At the r²SCAN+SOC level, Si2CGe (P3m1, No. 156) (+0.8% biaxial strain in the (0001) plane) shows a V/N of 15.4 Å^3/atom. According to HSE06 hybrid DFT, SrRuIrSe6 (P312) has an elastic stiffness c33 of 122.8 GPa, an elastic stiffness c44 of 48.22 GPa, a Hill-averaged Poisson ratio of 0.290, a polycrystalline longitudinal elastic wave velocity vl of 4.508 km s⁻¹, a transverse sound velocity vt of the polycrystalline aggregate of 2.452 km s⁻¹ and a θD from the mean sound velocity of 288.2 K. According to r2SCAN meta-GGA, WNbO5 (Amm2, No. 38) (on the lattice of RuWO5) has a N(E) within ~0.2 eV of EF of 0.350 states/eV per atom. According to DFT (PBEsol), SnGe5 (P3m1) (at 3 GPa) has a N(E) within ~0.2 eV of EF of 0.047 states/eV per atom. According to DFT (PBEsol), SnTi2Zr2Sb (I4mm, No. 107) (on the lattice of Zr2Ti2BiSb) (remark: without LO-TO splitting) has a highest optical phonon frequency at Γ of 290 cm^-1. According to r2SCAN meta-GGA, LiAuCa (Imm2, No. 44) (remark: without LO-TO splitting) has a highest optical phonon frequency at Γ of 367 cm^-1. According to HISS, Ni4Fe (I4/m, No. 87) (remark: doubtful: it relaxed to a cell whose proportions differ from the given one's by over 8%) has a calculated E_gap of 0.00 eV. At the HISS+SOC level, SnThCs2S4 (P2/m, No. 10) shows a calculated direct band gap of 2.391 eV.